Task: estimate the r2SCAN+rVV10 result for GaAl(H2S)BrCl5·H2O in P1.
Answer: bulk modulus B_0 9 GPa

Task: estimate the r2SCAN+rVV10 result for PaSiTe in I4/mmm.
Answer: bulk modulus B_0 89 GPa

Task: estimate the r2SCAN meta-GGA result for HfZr5N8 in R-3m.
Answer: bulk modulus B_0 218 GPa

Task: estimate the r2SCAN meta-GGA result for SrCaMgPd2 in Pnma.
Answer: bulk modulus B_0 50 GPa

Q: What does r2SCAN meta-GGA give for BaReOs₃Si₄ in P1?
A: The bulk modulus B_0 is 140 GPa.

Task: estimate the r2SCAN+rVV10 result for YMoB₄ in Pbam.
Answer: bulk modulus B_0 224 GPa

Q: What does r2SCAN meta-GGA give for Sc₆C₂O₂N in C2/m?
A: The bulk modulus B_0 is 146 GPa.

Q: What does r2SCAN+rVV10 give for InSnTe2 in P4/mmm?
A: The bulk modulus B_0 is 47 GPa.

Q: What does r2SCAN meta-GGA give for Li₄RuSi in P4/nmm?
A: The bulk modulus B_0 is 40 GPa.

Q: What does r2SCAN+rVV10 give for Sr₃Se₈ in P2₁/c?
A: The bulk modulus B_0 is 35 GPa.

Task: estimate the r2SCAN meta-GGA result for Cu₃HfO₄ in C2/m.
Answer: bulk modulus B_0 92 GPa

Task: estimate the r2SCAN meta-GGA result for Y2HfN3 in C2/m.
Answer: bulk modulus B_0 204 GPa

Task: estimate the DFT (PBEsol) result for NbVN in P4/nmm.
Answer: bulk modulus B_0 285 GPa

Q: What does DFT-LDA give for Pd₃S in Cmcm?
A: The bulk modulus B_0 is 157 GPa.

Task: estimate the r2SCAN+rVV10 result for Hg₁₃Cd₂As₈Cl₁₂ in P2₁/c.
Answer: bulk modulus B_0 40 GPa

Q: What does r2SCAN meta-GGA give for Mn₃Co₃Ge₂P in P6̄2m?
A: The bulk modulus B_0 is 163 GPa.

Q: What does r2SCAN+rVV10 give for ZnSiAs₂ in I2₁2₁2₁?
A: The bulk modulus B_0 is 80 GPa.

Task: estimate the r2SCAN+U+rVV10 result for Cu(CO)(BF₄) in R3m.
Answer: bulk modulus B_0 12 GPa

Task: estimate the r2SCAN meta-GGA result for Al₂Ge₂O₇ in P1̄.
Answer: bulk modulus B_0 236 GPa

Task: estimate the r2SCAN+rVV10 result for HfSeS2 in P21/m.
Answer: bulk modulus B_0 44 GPa

Task: estimate the r2SCAN+U result for CuV₂O₆ in P1̄.
Answer: bulk modulus B_0 39 GPa

Task: estimate the r2SCAN meta-GGA result for VFe9Co2Si4 in Cmmm.
Answer: bulk modulus B_0 183 GPa

Q: What does r2SCAN meta-GGA give for ordered Mg₀.₅Zn₀.₅Br₂ in I4₁cd?
A: The bulk modulus B_0 is 6 GPa.

Q: What does r2SCAN+rVV10 give for ZrN in R3̄m?
A: The bulk modulus B_0 is 263 GPa.
In the lab, ZrN (Fm-3m) shows a bulk modulus of 248 GPa.